- rhombohedral Cs2SeN2 (R-3m): PET-MAD-S 1.6+D3(BJ) (machine-learned potential) volume per atom 31.0 A^3/atom
- TiGe (Immm): PET-MAD-S 1.6 (machine-learned potential) volume per atom 16.7 A^3/atom
- trigonal Ga4In2PAs5 (P3m1): WC volume per atom 24.5 A^3/atom
- CuPt-type In0.5Al0.5P: PBEsol+D3(BJ) volume per atom 22.6 A^3/atom
- monoclinic Ti2NiHfSi4 (Pm): r2SCAN+SOC volume per atom 15.2 A^3/atom
- Hf3Al2B4 (R32): r²SCAN volume per atom 12.4 A^3/atom
- tetragonal Pt2CoFe (P4/mmm): HSE volume per atom 14.0 A^3/atom
- orthorhombic Ir2Ta2La (Fmmm): GGA-PBEsol volume per atom 20.8 A^3/atom
- NbGe2 (I4/mmm): HSE volume per atom 16.1 A^3/atom
- Pb3Sn3Se2Te4 (C2/m): PET-MAD-S 1.6 (machine-learned potential) volume per atom 32.4 A^3/atom
- trigonal PtRbO6Cl (P312): r²SCAN volume per atom 14.6 A^3/atom
- tetragonal VTa5 (P4/mmm), -1.5% uniaxial strain along [110]: PET-OMat-S (machine-learned potential) volume per atom 17.5 A^3/atom